## Y6RhZn5 (Cmmm)
r²SCAN results
mean Bader atomic volume of yttrium: 17.0 Å^3
mean Bader atomic volume of rhodium: 31.1 Å^3
mean Bader atomic volume of zinc: 26.4 Å^3

## LaY3Bi4 (Cmmm)
r2SCAN+rVV10 results
calculated energy gap: 0.0 eV

## K5CuP2 (R-3m)
r2SCAN+rVV10 results
VB1–VB2 splitting: 0.00 eV

## Li2SrCu2As2 (R-3m)
r²SCAN results
asymmetry parameter of the electric field gradient at Cu: 0.00
Cu NQCC (absolute value): 47.4 MHz
highest Cu NQR frequency: 23.7 MHz
EFG tensor eigenvalue V_zz for As: -3.25 ×10²¹ V/m²
asymmetry parameter of the electric field gradient at As: 0.00
As NQCC (absolute value): 24.5 MHz

## AgBr2 (C2/m)
r2SCAN+rVV10 results
ρλ along the worst axis: 850 ×10⁻¹⁶ Ω m²

## Au3TiTe4 (P-43m)
r2SCAN+rVV10 results
remark: metallic, and in good metals electrons carry most of the heat
r²SCAN Wiedemann-Franz electronic thermal conductivity κ_el at 300 K: 5.0 W/mK
K/G: 2.15
longitudinal speed of sound: 2.30 km s⁻¹
shear wave velocity: 1.23 km s⁻¹
Debye velocity: 1.38 km s⁻¹
characteristic Debye temperature Θ: 134 K
κ_L,min: 0.28 W/mK

## SrIrPdGa2 (P4/nmm)
r²SCAN results
ρλ along the worst axis: 34.9 ×10⁻¹⁶ Ω m²

## CuCr4GeS8 (F-43m)
r²SCAN results
reflectance at 450 nm: 34 %
reflectance at 550 nm: 39 %
reflectance at 633 nm: 32 %
reflectance at 650 nm: 32 %

## Pd6GeAs2 (P-62m)
r²SCAN results
As NQCC (absolute value): 42.6 MHz
highest As NQR frequency: 21.3 MHz

## Cu5Al2Si (I4/mmm)
r²SCAN results
reflectance at 450 nm: 55 %
reflectance at 550 nm: 70 %
reflectance at 633 nm: 75 %
reflectance at 650 nm: 75 %

## SrSn3Sb4 (Pnma)
r2SCAN+rVV10 results
DOS at E_F with SOC: 0.02 per eV per atom

## Pd5ZnAl2 (I4/mmm)
r²SCAN results
mean imaginary part of the interband dielectric function from 800 to 2500 nm: 23